Within LDA, Sn3WS3Se5 (P3m1) is found to have a formation energy of -0.3 eV/atom.
Within SCAN, GaRuMg2 (Imm2) is found to have a density of states within about 0.2 eV of the Fermi level of 0.225 states/eV per atom and a mean Fermi velocity of 5.782 10⁵ m/s.
Ag3CuIn2 (Pm) was studied in r²SCAN, where its density of states within about 0.2 eV of the Fermi level equals 0.256 states/eV per atom.
PdRu7Si4 (I-42m) was studied in HSE12, where its volume equals 14 Å³/atom.
Within M08-HX, AlGaSb2 (P3m1) (uniaxially strained by -1% along [0001]) is found to have a calculated band gap of 3.1 eV.
Hf2AlSi2 (Immm) was studied in PET-MAD-S 1.6 (machine-learned potential), where its bulk modulus equals 135 GPa.
AuNbZr2 (P4/mmm) was studied in PBEsol, where its lowest optical phonon at the zone centre (negative if imaginary) equals 103.6 cm⁻¹, its resistivity from phonons at 300 K (in the basal plane) equals 30.64 μΩ cm, its resistivity from phonons at 300 K (along c) equals 33.73 μΩ cm, its electron-phonon coupling constant λ equals 0.784 and its electrons' mean free path at 300 K equals 3.153 nm.
Al3InO6 (R-3) was studied in PBEsol, where its elastic Debye temperature equals 721.8 K.
Ir5Fe (Cmmm) (uniaxially strained by -1.2% along [100]) was studied in HSE06, where its calculated band gap equals 0.0 eV.
Zn3AuPt2 (P4/mmm) was studied in PBEsol, where its resistivity times mean free path, ρλ (in the basal plane) equals 12.89 10⁻¹⁶ Ω m², its resistivity times mean free path, ρλ (along c) equals 9.320 10⁻¹⁶ Ω m², its Poisson's ratio (Hill average) equals 0.370, its longitudinal speed of sound in a polycrystal equals 4.016 km/s, its transverse speed of sound in a polycrystal equals 1.823 km/s and its elastic Debye temperature equals 251.3 K.
Within r2SCAN+D3(BJ)-ATM, Lu4Se3O4 (Amm2) is found to have a hole mass (harmonic mean over directions) of 0.164 m_e.
RbTlCuAuI4 (C2) (+1% uniaxial strain along [100], other dimensions held) was studied in PET-OMat-S (machine-learned potential), where its energy relative to the unstrained cell equals 0.206 meV/atom and its uniaxial stress, positive in tension equals 0.147 GPa.
Within PBEsol, Cu2V4CN (P-3m1) is found to have a formation energy of -0.5 eV/atom.
Nb2TiC2 (Immm) was studied in SOGGA, where its density of states within about 0.2 eV of the Fermi level equals 0.470 states/eV per atom.
Within SCAN+rVV10, AlW4Ge (I422) is found to have a density of states within about 0.2 eV of the Fermi level of 0.578 states/eV per atom.
Within r2SCANh, ZnCdMg2O4 (R-3m) is found to have a calculated band gap of 3.3 eV.
delafossite PdCoO2 (R-3m) (+2.4% biaxial strain in the (0001) plane, other dimensions held) was studied in PET-MAD-S 1.6 (machine-learned potential), where its lowest optical phonon at the zone centre (negative if imaginary) equals 152.7 cm⁻¹.
Within PBEsol, SrCaAg2Cl6 (R3) is found to have a mean electron effective mass of 0.40 m_e.
MgLiSeI (R3m) was studied in r2SCAN-L, where its mean electron effective mass equals 0.27 m_e.
gamma-TeO2 (under uniaxial strain of -3.6% in the [100] direction, other dimensions fixed) was studied in MS0, where its energy relative to the unstrained cell equals 4.306 meV/atom and its uniaxial stress, positive in tension equals -2.019 GPa.
Within PBEsol, Al3GaIn3P7 (R3m) is found to have a transverse speed of sound in a polycrystal of 3.237 km/s and an elastic Debye temperature of 380.7 K.
Within HSE06, Co8Pd (I4/mmm) (ε_biax = +2% in the (001) plane) (remark: doubtful: it relaxed to a cell whose proportions differ from the given one's by over 8%) is found to have a density of states within about 0.2 eV of the Fermi level of 0.257 states/eV per atom, a spin polarisation near the Fermi level of -32.47 %, a largest spin moment on one atom of 2.228 μB, an energy relative to the unstrained cell of 3.515 meV/atom and a mean in-plane stress, positive in tension of 2.091 GPa.
Co3SiAl2 (P4/mmm) was studied in HSE06, where its calculated band gap equals 0.0 eV.
Mg5CaP4 (P-3m1) was studied in r²SCAN, where its mean electron effective mass equals 0.45 m_e.